Computed values

Within TPSS, Al$_{21}$Si$_2$P$_{10}$As$_9$ (P3) (far configuration) (remark: doubtful: it includes the strain energy of another functional's geometry) is found to have an interaction energy of the pair (negative for attraction) of -0.057 eV.

Au$_6$MgCu$_7$ intermetallic (Amm2) was studied in optB88-vdW, where its density of states within about 0.4 eV of the Fermi level equals 0.287 states/eV per atom.

Within r2SCAN, a (001) slab of TaSn intermetallic (P2$_1$3) (13.5 Å thick) is found to have a work function of 4.19 eV.

A neutral vacancy on the Pd sublattice in PdRh$_2$Se$_4$ (palladium rhodium selenide) (I4$_1$/amd) (28-atom simulation cell) was studied in LDA, where its density of states within about 0.4 eV of the Fermi level equals 0.568 states/eV per atom.

Mg$_5$Sc$_3$ intermetallic (I4/mmm) was studied in PBEsol, where its density of states within about 0.2 eV of the Fermi level equals 0.917 states/eV per atom, its shear modulus (Hill average) equals 26.42 GPa, its Young's modulus (Hill average) equals 67.07 GPa, its elastic constant C11 equals 103.3 GPa, its elastic constant C12 equals -2.55 GPa and its elastic constant C13 equals 44.22 GPa.

Within PBEsol, a (001) slab of TlFeBr$_3$ (thallium iron bromide) (Pnma) (22.6 Å thick) is found to have a surface energy of 0.12 J/m².

Within HISS, a (100) slab of Rb$_2$MnHgCl$_6$ (rubidium manganese mercury chloride) (Fm$\bar{3}$m) (7.2 Å thick) (remark: not the ground state; doubtful: the run may have ended in a false, metastable or unconverged electronic or spin state) is found to have a calculated band gap of 1.05 eV.

Within HSE06, TiNbMo2 (P4/mmm) is found to have a density of states within about 0.4 eV of the Fermi level of 1.007 states/eV per atom.

Within SG4, Rb$_2$NaRhCl$_6$ (rubidium sodium rhodium chloride) (P$\bar{3}$m1) is found to have a volume of 29.0 Å³ per atom.

Within PBEsol, a (110) slab of CaPtZn$_3$ intermetallic (Cmcm) (15.4 Å thick) is found to have a density of states within about 0.2 eV of the Fermi level of 0.390 states/eV per atom.

Within r2SCAN, the (101) surface of YScAs (P4/nmm) (7.2 Å film) is found to have a surface energy of 1.58 J/m².

Mg substituting for In (next to 1 As and 3 Sb) in InAlAsSb (P3m1) (1 in 8) was studied in BEEF-vdW (remark: doubtful: the moment doesn't fit the electron count, so bands are partly filled on this k-mesh), where its net spin moment of the cell equals 0.665 μB and its largest spin moment on one atom equals 0.065 μB.